DFT results

Within r2SCAN+rVV10//rev-vdW-DF2, SiO* on W(110) (remark: the same calculation in rev-vdW-DF2 missed its lab check) is found to have an adsorption energy E_ads (negative = bound) of -3.93 eV and a formation energy E_f with respect to gaseous H₂O, SiH₄ and H₂ of -2.17 eV.
A Ga atom (neighbours O at 1.84, 1.91 and 1.96 Å; H at 1.56 Å; nearest metal Zn at 3.02 Å; 1.56 Å from the defect) at interstitial H (charge -1; as H on metal; nearest metals Ga at 1.6 Å, Zn at 2.5 Å, Zn at 2.8 Å, Ga at 3.1 Å and Ga at 3.2 Å) in amorphous InGaZnO₄ generated with a cooling rate of 270 K/ps was studied in r2SCAN ΔSCF (remark: not checked against measurements; a learned potential made the glass; usually not the lowest form at this charge; without the cell's charged background, about 0.2 eV higher per unit of positive charge), where its core-electron binding energy shift ΔCEBE of Ga 2p from the Ga mean in the defect-free film equals -0.57 eV.
Within RPBE on rescaled r2SCAN geometries (VASP), Zr_Ag at the (111) intrinsic stacking fault in cubic silver (Ag) (Fm3̄m) (remark: not checked against measurements) is found to have an E_seg at the site nearest the fault plane, negative for binding of 0.025 eV and a ΔE_seg (most favorable site near the fault, negative = segregation favored) of 0.003 eV.
Within DFT-HSE06, a dangling bond of N3≡Si• type near the Si₃N₄ interface with both polar faces of Al₀.₂₅Ga₀.₇₅N (5.1 Å into the amorphous Si3N4 from interface 2, the N face, (000-1), of Al0.25Ga0.75N against Si3N4, Fermi level at the VBM of Al0.25Ga0.75N, against H2 molecules) (remark: one site in one model; not checked against measurements) is found to have a defect formation energy from the H-passivated site, charge state +1 of -0.11 eV, a defect formation energy from the H-passivated site, charge state 0 of 1.73 eV and a defect formation energy from the H-passivated site, charge state -1 of 4.90 eV.
Mg-substituted polar orthorhombic Hf₀.₅Zr₀.₅O₂ with Mg on 3.12% of cation sites and 1.56% of the O sites vacant to compensate it ((001) film at +1% biaxial strain, one quasi-random Zr16Hf15MgO63 cell, single domain, axis 1 the long one and 3 along the polarization as counted from fluorite) was studied in DFT-r2SCAN (remark: not checked against measurements), where its stiffness matrix element C44 equals 82 GPa, its stiffness matrix element C55 equals 70 GPa and its stiffness matrix element C66 equals 107 GPa.
the first transition state in the aqueous cleavage of the Si-C bond of Si(OH)F2-CH3 (a cluster model of a low-k organosilicate) by HF (3 further explicit waters, etchant at 1 mol/L, associative path; at this point: Si-F forms and 2 H transfers) was studied in ωB97M-V/SMD//B3LYP-D4, where its WBI of the Si–C bond to the leaving group equals 0.81, its charge of the central Si in Knizia's intrinsic atomic orbital scheme equals 1.91 e, its IAO partial charge of the leaving carbon atom equals -0.93 e and its WBI(Si–F, forming) equals 0.21.
Within transition-state theory on r2SCAN+rVV10, tricarbonyl(trimethylenemethane)ruthenium adsorbed on a full inhibitor layer of trimethoxy(propyl)silane (bound by Si(nPr)(OMe)3 → SiC5H13O2* + CH3O*; 1.3 per nm²) on clean C54-TiSi₂(001) surface (1.57 nm² cell, gas at 10 Pa) (remark: not checked against measurements; the slab has a lower form; with estimated vibrations) is found to have a log10(θ) at adsorption-desorption equilibrium for the intact molecule, 250 °C, reactions ignored of -8.4.
Within detailed balance with unit sticking on optB88-vdW//rev-vdW-DF2, AlH₂Cl on Al/Ni-terminated NiAl(110) (remark: the same calculation in rev-vdW-DF2 missed its lab check on binding energies) is found to have a log10(k_des/s⁻¹) at 200 °C of -2.4, a log10(k_des/s⁻¹) at 300 °C of 0.9 and a log10(k_des/s⁻¹) at 400 °C of 3.2.
A H substitutional on P (H_P) in zincblende boron phosphide was studied in DD-RSH-CAM, where its closest hydrogen–boron distance, charge state +2 equals 1.26 Å, its H off-site displacement, q = +2 equals 0.72 Å, its closest hydrogen–boron distance, charge state +1 equals 1.22 Å, its H off-site displacement, q = +1 equals 0.74 Å, its closest hydrogen–boron distance, charge state 0 equals 1.19 Å and its H off-site displacement, q = 0 equals 0.87 Å.
Within HSE06 (relaxed in HSE06), an interstitial N₂ molecule in a-InGaO with In:Ga = 1:2 (at a site beside a void where it rests at charge 0 as an N2 molecule, with N bonded to no metal, and N bonded to no metal, Fermi level at the conduction band minimum, against N2 gas) (remark: a learned potential made the glass; not checked against measurements; without dispersion; one site in one model) is found to have a ΔEf (charge 0) of 2.46 eV.
Within DFT (LDA), cubic zinc-blende GaN with 41.7% of the cations substituted by Sc (stress-free, one quasi-random Ga28Sc20N48 cell) is found to have a lattice parameter a of 4.601 Å.
Within transition-state theory on r2SCAN+rVV10, tetrakis(dimethylamido)hafnium adsorbed on amorphous HfO₂ surface bearing 6.7 OH groups per nm² (1.19 nm² cell) (remark: not checked against measurements; includes a rearrangement of the surface; one patch of a glass that a learned potential made) is found to have an Arrhenius activation energy for molecular desorption (250 °C) of 1.98 eV, a log10(ν_des / s⁻¹) for desorption of the intact molecule at 250 °C of 23.6, a base-10 logarithm of the rate constant for desorption of the intact molecule in s⁻¹ at 150 °C of 0.0, a base-10 logarithm of the rate constant for desorption of the intact molecule in s⁻¹ at 250 °C of 4.5, a base-10 logarithm of the rate constant for desorption of the intact molecule in s⁻¹ at 350 °C of 7.5 and a base-10 logarithm of the rate constant for desorption of the intact molecule in s⁻¹ at 450 °C of 9.7.
The band of the O-H stretch of hydrogen-bonded OH bonded to two Al (mixed with the O-H stretch of weakly hydrogen-bonded OH bonded to two Al; the highest in wavenumber of 3 such; one mode per cell) at the reacting site after the step O-H* + SiMe3Cl → O-SiMe3* + HCl on hydroxylated α-Al₂O₃(0001) surface with 15.3 bridging OH groups per nm² (1.4 nm² cell) was studied in DFT-PBEsol (remark: not checked against measurements; the product may have lower forms), where its IR intensity per cell with the field normal to the surface equals 140 km/mol.
An inhibitor layer of (dimethylamino)trimethylsilane (bound by SiMe3(NMe2) + H* → SiC3H9* + C2H7N) on amorphous SiO2 with 4.1 OH per nm² (1.45 nm² cell) was studied in optB88-vdW//r2SCAN+rVV10 (remark: r2SCAN+rVV10 missed its lab check on layers' densities and losses; one patch of a glass that a learned potential made; the slab has a lower form), where its saturation coverage, until sites run out or further molecules gain over 0.5 eV less than the first equals 2.8 molecules per nm².
A surface Si atom (bonded to 4 Ni and Si, and to N of the adsorbate; level with the adsorbate-free surface's top heavy atom) beside intact adsorbed NO on pristine NiSi(010) in the Pnma setting with b as the smallest lattice parameter (coverage 0.89 per nm²) was studied in r2SCAN ΔSCF on r2SCAN+rVV10 geometries (remark: its lab check passed, but had no case like this; the thin slab distorts; the surface is metastable, as it has a lower form; at best metastable, as a reacted form is lower), where its Si 2p3/2 XPS peak position on a Fermi-referenced binding-energy scale calibrated with one measured line equals 99.56 eV, its Si 2p3/2 binding energy shift relative to the substrate peak equals -0.01 eV, its initial-state contribution to the Si 2p3/2 core-level shift relative to the substrate peak equals -0.16 eV and its Si 2p3/2 XPS shift due to final-state effects, measured from the substrate's own peak equals 0.15 eV.
Within ωB97M-V/SMD//B3LYP-D4 with no outer waters, aqueous-phase [MoO₂(C₆H₅O)(OH)(H₂O)₂] (distorted octahedral, singlet, ligand bound by 1 phenolic O; ligand, in any protonation state: phenolate) is found to have a Wiberg bond order from Mo to the ligand's phenolic O of 0.67, a smallest Mo–O Wiberg index among the oxo groups of 1.70, a greatest Wiberg BO of any Mo–oxo bond of 1.73, a WBO(Mo–OH) of 0.74, a Mo–Ow Wiberg bond index (min) of 0.17 and a max Wiberg BO for Mo–aqua bonds of 0.18.
Within scalar-relativistic r2SCAN, an isolated pair of neutral Rb and Re atoms (lowest electronic state found) is found to have a HOMO energy at 1.4 Å of -3.72 eV, a HOMO energy at 1.5 Å of -3.70 eV, a HOMO energy at 1.6 Å of -3.93 eV, a HOMO energy at 1.8 Å of -3.73 eV, a HOMO energy at 2 Å of -3.57 eV and a HOMO energy at 2.2 Å of -3.24 eV.
Within transition-state theory with Eckart tunneling on ωB97M-V//ωB97X-D3(BJ), the gas-phase reaction Ru(chd)(CO)2 + SiF(OH)(OSiH3)2 → RuH(OSiF(OSiH3)2)(chd)(CO)2 (second reactant: a molecular model of a silanol beside a fluoride; surface modeled: silica; chd: 1,3-cyclohexadiene) (remark: not checked against measurements; part of the path wasn't followed, so the barrier may be higher) is found to have a log10 of the reaction efficiency k/k_coll at 100 °C in the high-pressure limit of -15.8, a log10 of the reaction efficiency k/k_coll at 200 °C in the high-pressure limit of -14.3, a log10 of the reaction efficiency k/k_coll at 300 °C in the high-pressure limit of -13.2 and a log10 of the reaction efficiency k/k_coll at 400 °C in the high-pressure limit of -12.4.
HfOsSi (P-62m) (r2SCAN structure) was studied in PBEsol + Boltzmann transport with a constant mean free path (remark: the same calculation in r2SCAN missed its lab check; a component's sign depends on the scattering that is assumed; so anisotropic that a polycrystal's value can lie far from the mean), where its 295 K ordinary Hall coeff. (low field, B along a, − for electrons, + for holes) equals -2.35 ×10⁻¹⁰ m³/C, its ordinary part of the weak-field Hall coefficient at 295 K for H//c (RH < 0 if electron-like) equals -11.4 ×10⁻¹⁰ m³/C and its ordinary Hall effect (OHE) coefficient averaged over orientations at 295 K (weak field, negative for electrons) equals -5.36 ×10⁻¹⁰ m³/C.
Within r2SCAN-D4//ωB97X-D3(BJ), gaseous AlCl2(dmp) (name: dichloro(3-dimethylaminopropyl)aluminium) (remark: not checked against measurements; the ion is at best metastable; a dipole-bound anion wouldn't show in this basis) is found to have an adiabatic electron affinity of -0.40 eV.
CH₂C(O)O* + O* -> CHC(O)O* + OH* on Mo (110) was studied in optB88-vdW//rev-vdW-DF2 (remark: the same calculation in rev-vdW-DF2 missed its lab check), where its activation energy relative to the separately adsorbed reactants equals 1.72 eV.
An O atom (bonded to 3 In and 1 Zn; 2.66 Å from the defect) at interstitial H (charge -1; as a hydroxyl; nearest metals Zn at 2.2 Å, Zn at 2.4 Å, In at 2.6 Å, In at 2.6 Å and In at 2.7 Å) in amorphous indium zinc oxide with an atomic In:Zn ratio of 1:1 was studied in DFT-r2SCAN (remark: not checked against measurements; a learned potential made the glass; metals trap two of the electrons, and in HSE06 such forms are almost never as stable as charge +1; includes a lasting rearrangement of the glass; without the cell's charged background, about 0.2 eV higher per unit of positive charge; with the core hole its sign may differ), where its initial-state contribution to the O 1s binding energy shift from the average over O atoms in the defect-free film equals 0.51 eV and its change in the atom's initial-state O 1s binding energy on introducing the defect equals -0.02 eV.
Within DFT (LDA), polar orthorhombic (Pca21) ZrO2 with Ca on 3.12% of the cation sites and compensating vacancies on 1.56% of the O sites ((001) film at +3% biaxial strain, one quasi-random Zr31CaO63 cell, single domain, axis 1 the long one and 3 along the polarization as counted from fluorite) (remark: not checked against measurements) is found to have a stiffness matrix element C11 of 238 GPa, a stiffness matrix element C22 of 338 GPa, a stiffness matrix element C33 of 318 GPa, a stiffness matrix element C23 of 103 GPa, a stiffness matrix element C13 of 77 GPa and a stiffness matrix element C12 of 65 GPa.
the protonolysis reaction MoCl₅(g) + CH₃OH(g) → Mo(CH₃O)Cl₄(g) + HCl(g) was studied in ωB97X-D3(BJ), where its change in entropy from reactants to products at 298 K and 1 bar equals -9.9 J/(mol K) and its reaction zero-point energy change ΔE_ZPE equals -10.2 kJ/mol.